Computed values

| compound | symmetry | theory | result |
|---|---|---|---|
| KCuS | Cmcm | HSE06 hybrid DFT | calculated smallest direct gap 3.41 eV |
| bismuth tungstate (Bi₂WO₆) | Aea2 | r2SCAN meta-GGA | calculated smallest direct gap 2.52 eV |
| KSnCl3 | P21/m | HSE06 hybrid DFT | calculated smallest direct gap 3.69 eV |
| silver cyanide (AgCN) | R3m | HSE06 hybrid DFT | calculated smallest direct gap 4.75 eV |
| lanthanum calcium oxyborate (Ca₄LaO(BO₃)₃) | Cm | HSE06 hybrid DFT | calculated smallest direct gap 6.06 eV |
| Si₃H₂S | C2/m | HSE06+D3 | calculated smallest direct gap 1.88 eV; mass density 1.80 g/cm^3; energy relative to competing phases 105 meV/atom |
| Ca₂(O₂)F₂ | P3̄m1 | r2SCAN meta-GGA | calculated smallest direct gap 3.99 eV |
| RbSbSe₂ | C2/c | HSE06 hybrid DFT | calculated smallest direct gap 2.11 eV |
| Au2SO3 | R-3 | HSE06 hybrid DFT | calculated smallest direct gap 2.82 eV |
| Li₂HgO₂ | I4/mmm | HSE06 hybrid DFT | calculated smallest direct gap 4.53 eV |
| LuAc₂AlO₆ | Fm3̄m | HSE06 hybrid DFT | calculated smallest direct gap 4.94 eV |
| Li₈ThO₆ | R3̄ | HSE06 hybrid DFT | calculated smallest direct gap 6.33 eV |
| NaSrAsTe3 | P1 | r2SCAN+rVV10 | calculated smallest direct gap 1.63 eV |
| Bi4Ti3O12 | Cc | r2SCAN meta-GGA | calculated smallest direct gap 2.85 eV |
| CuHgSeCl | Pbam | HSE06 hybrid DFT | calculated smallest direct gap 1.59 eV |
| half-Heusler NbIrSn | - | DFT-LDA | calculated smallest direct gap 1.02 eV |
| Sr₅Hg₇Ti₁₂O₃₆ | Imm2 | HSE06 hybrid DFT | calculated smallest direct gap 3.40 eV |
| NaLi₂CoF₆ | P1 | r2SCAN+U | calculated smallest direct gap 2.61 eV |
| TlSc(SO₄)₂ | P3̄m1 | HSE06 hybrid DFT | calculated smallest direct gap 6.20 eV |
| Cs₂PoSe₃ | Cm | r2SCAN+rVV10 | calculated smallest direct gap 1.90 eV |
| vacancy-ordered double perovskite rubidium hexabromopalladate | - | HSE06 hybrid DFT | calculated smallest direct gap 1.28 eV |
| KZnAsO₄ | Cc | r2SCAN meta-GGA | calculated smallest direct gap 3.91 eV |
| AlPCl₈ | F4̄3m | r2SCAN+D4 | calculated smallest direct gap 2.58 eV |
| Li₄Mg₃In₄Cl₁₄ | Cmmm | HSE06 hybrid DFT | calculated smallest direct gap 4.31 eV |